{"compound": "lutetium-doped ZrO2 in the polar Pca2_1 phase, Lu on 6.25% of cation sites with compensating V_O on 1.56% of O sites", "system": "film orientation (001), biaxial strain -2%, one Zr30Lu2O63 SQS, switching path: uniform, polar ↔ spacer layer swap", "method": "r²SCAN+rVV10", "remark": "this method missed its lab check; real films switch at far lower fields", "intrinsic Ec from the steepest slope of the path (forward) [MV/cm]": 8.5, "homogeneous-switching coercive field from the path's steepest slope, backward [MV/cm]": 6.6}
{"compound": "O vacancy in the near-interface region of SiO2 on strained Si0.75Ge0.25(001) (matched to Si)", "system": "0.4 Å into the a-SiO2 from interface 1", "method": "TASK", "remark": "one site in one model; shallow levels aren't counted", "q (E_VBM ≤ EF ≤ E_CBM, Si0.75Ge0.25) [e]": 0.00}
{"compound": "alpha-alumina", "system": "arsenic replacing aluminum, μ_tot(q = -3) = 1 μB, μ_tot(q = -4) = 0 μB, q = -3 in a metastable atomic configuration", "method": "DD-r²SCAN", "remark": "one charge is never the lowest (negative U); an unsure charge correction", "(3-/4-) transition level above the valence band [eV]": 7.70, "(3-/4-) transition level below the conduction band [eV]": 2.44}
{"compound": "SiO2 on the Si3N4 substrate", "system": "Si atom (bonded to 3 O at 1.65 to 1.67 Å and 1 Si at 2.38 Å; 1.4 Å from the defect's centre; 1.6 Å into the amorphous SiO2 from the interface) at an O vacancy (charge 0; 0.4 Å into the amorphous SiO2 from the interface) in a stack", "method": "HSE06 ΔSCF", "remark": "atoms' shifts narrowly missed their lab check; one small model of the interface; the frozen core made Si's shifts 12% too large in test molecules; includes this model's interface dipole", "Si 2p chemical shift from the average binding energy in the bulk-like region of the amorphous Si3N4 in the absence of the defect [eV]": 1.10}
{"compound": "wurtzite aluminum nitride", "space_group": "P6_3mc", "system": "phosphorus replacing aluminum, charge +2, C3v symmetry, atom: the defect's P, with 4 N as neighbours", "method": "HSE06 at r²SCAN's lattice", "highest local vibrational mode (LVM) frequency with only this atom allowed to move [cm-1]": 604}
{"compound": "the gas-phase dissociation InCl2(hmds)⁻ → InCl(hmds) + Cl⁻", "system": "hmds: bis(trimethylsilyl)amido", "method": "ωB97M-V//ωB97X-D3(BJ)", "remark": "not checked against measurements", "0 K dissociation energy [eV]": 2.31}
{"compound": "a-InGaZnO (In:Ga:Zn = 3:1:1)", "system": "O atom (bonded to 3 In and 1 Zn; 2.53 Å from the defect) at an O vacancy holding one H (charge +1; as H on metal; the missing O was bonded to 4 In; nearest metals In at 2.1 Å, In at 2.3 Å, In at 2.3 Å, In at 2.5 Å and In at 3.1 Å)", "method": "r²SCAN", "remark": "not checked against measurements; a learned potential made the glass; without the cell's charged background, about 0.2 eV higher per unit of positive charge; with the core hole its sign may differ", "O 1s BE shift (initial state only) vs. mean O BE of the defect-free film [eV]": 0.58, "initial-state ΔBE(O 1s) vs. the same atom without the defect [eV]": 0.30}
{"compound": "interstitial B at the coincidence interface of Pnma NiSi(010) with Ta-terminated WC-type TaN(0001)", "system": "one impurity atom per 1.42 nm², near-coincidence match of 5:19 surface cells, in-plane rotation 7.4°, misfit accommodated by straining TaN 3.5% and -3%", "method": "r²SCAN", "remark": "not checked against measurements; an idealized interface, with no sites tried inside the TaN", "segregation energy at the most stable site, relative to an interstitial site in bulk NiSi (negative = favourable) [eV]": -2.16}
{"compound": "α-quartz GeO2", "space_group": "P3121", "system": "Al on Ge's site next to Si on Ge's site, charge +1, spin 1, about C1 symmetry, nucleus: O with 1 Al at 1.68 Å and 1 Ge at 1.73 Å, 2.95 Å from the atom with the most spin", "method": "r²SCAN on HSE06 geometries", "remark": "in a test radical the isotropic part was over 25% off the all-electron value", "¹⁷O isotropic hyperfine coupling constant [MHz]": -11.4, "uniaxial hyperfine constant b of the oxygen-17 nucleus (A∥ = a + 2b) [MHz]": -9.00}
{"compound": "m-zirconia", "system": "defect pair of carbon replacing oxygen and strontium replacing zirconium, charge -1, spin 1/2, on the O site with 3 Zr at a mean 2.09 Å, about C1 symmetry, nucleus: Zr with 6 O at 2.04 to 2.32 Å and 1 C at 2.27 Å, 2.27 Å from the atom with the most spin", "method": "HSE", "N↑ − N↓ in the atom's Voronoi cell [electrons]": 0.014, "integrated s spin density inside the atomic PAW sphere [electrons]": -0.001, "d-orbital spin population in the atom's PAW sphere [electrons]": 0.006, "f component of the site's PAW-sphere spin magnetisation [electrons]": 0.001}
{"compound": "Si in place of Al at the coincident-lattice interface between the Al-terminated (001) face of θ-CuAl2 and the Ta-terminated (0001) face of WC-type TaN", "system": "one impurity atom per 1.08 nm², near-coincidence match of 3:15 surface cells, in-plane rotation 15°, misfit accommodated by straining TaN 0.1% and -3.7%", "method": "RPBE", "remark": "the same calculation in r2SCAN missed its lab check; an idealized interface, with no sites tried inside the TaN; may depend strongly on the coverage; the conductor would break within itself first; the fracture surfaces are metastable", "Rice-Wang change in cleavage work per impurity atom (negative when embrittling), impurity left on the CuAl2 side of the cleaved interface [eV]": -0.12}
{"compound": "interstitial O in amorphous In-Ga oxide (In:Ga = 2:1)", "system": "at a site where it rests at charge 0 as a peroxide ion, with O bonded to In at 2.18 Å, In at 2.23 Å, In at 2.26 Å, and O bonded to In at 2.17 Å, In at 2.43 Å, In at 2.56 Å", "method": "r²SCAN", "remark": "a learned potential made the glass; not checked against measurements, and a related check on crystals missed; one site in one model", "(0/2-) transition level above the valence band [eV]": 0.74}
{"compound": "palladium silicide", "space_group": "P-62m", "system": "vacancy-mediated indium diffusion, occupying the Pd lattice site, associated with a missing Pd atom", "method": "RPBE on r²SCAN geometries", "remark": "the same calculation in r2SCAN missed its lab check", "Q at fixed vacancy concentration [eV]": 0.88}
{"compound": "fluorine-terminated m-HfO2(-111) with a F surface density of 18.3 nm⁻²", "system": "etch step *HfF4 + HF(g) → *HfF4-F + H (on 1 O) (HF splitting its H-F bond), Hf site with initial d(Hf–O) = 1.96, 1.98, 2.22 Å and d(Hf–F) = 2.01, 2.05, 2.14, 2.34 Å, 1.31 nm² supercell", "method": "r²SCAN+rVV10", "remark": "not checked against measurements; the surface is metastable, as it has a lower form", "reaction barrier with respect to the adsorbed reactant [eV]": 1.26, "ΔETS (relative to the separated reactants) [eV]": 0.44, "reverse barrier (from the adsorbed state) [eV]": 0.45}
{"compound": "a-Ga-Zn-O (cation ratio Ga:Zn = 1:1)", "system": "O atom (neighbours Ga at 1.80 Å (which has 4 O), Ga at 1.88 Å (4 O), Zn at 1.95 Å (5 O)), pristine, quenched model 4, 1 eV broadening, energies calibrated against the measured ZnO peak", "method": "r²SCAN with half a core hole", "remark": "such values missed their lab check; a learned potential made the glass", "O K-edge onset energy (σ = 0.25 Mb) [eV]": 532.89, "E_centroid (O K-edge XAS, 528–548 eV) [eV]": 539.42, "O K-edge XAS peak position (1st of 4 peaks) [eV]": 535.4, "O K-edge NEXAFS peak energy (2nd peak out of 4) [eV]": 537.2, "energy of the 3rd of 4 peaks in the O K-edge XAS spectrum [eV]": 539.3, "O K-edge XAS peak position (4th of 4 peaks) [eV]": 542.8}
{"compound": "gaseous PtH(CH3)2(cod)(SH)", "system": "cod: 1,5-cyclooctadiene", "method": "ωB97X-D3(BJ)", "net dipole moment [D]": 5.21}